HSE06-D3(BJ)//r2SCAN+rVV10 gives the etch step (*Si)2(*SiH)SiH + NH3(g) → (*Si)(*SiH)SiH(NH2) + *SiH (NH3 breaking the Si-Si back bond) on Si(100)-(2×1):H with one H on each dimer atom (in-plane supercell area: 1.18 nm2) (remark: not checked against measurements) a pre-reaction adsorption energy, negative for a bound state of -0.27 eV and a reaction energy relative to the separated reactants of 0.36 eV.
RPBE//r2SCAN+rVV10 gives the reaction Ga-O-H* + HfCl4 → Ga-O-HfCl3* + HCl (next cycle's ligand exchange; following O-H* + GaMe3 → O-GaMe2* + CH4 and then O-GaMe2* + H2O → O-GaMe(OH)* + CH4 and then O-GaMe(OH)* + H2O → O-Ga(OH)2* + CH4; the grafted Ga is bonded to one O and one OH of the surface) on silanol-terminated SiO2(101) in the α-cristobalite structure, α_OH = 4.9 OH/nm² (single silanols only) (1.63 nm² simulation cell) (remark: not checked against measurements) an adsorption energy prior to reaction, negative for binding of -0.35 eV, a reaction energy ΔE, separated reactants → separated products of 0.27 eV, a reaction energy from separated reactants to separated products, best site found of 0.24 eV, a reaction energy to the adsorbed product state, referenced to the separated reactants, before desorption of 0.51 eV and an energy needed to release the adsorbed product into the gas phase of -0.24 eV.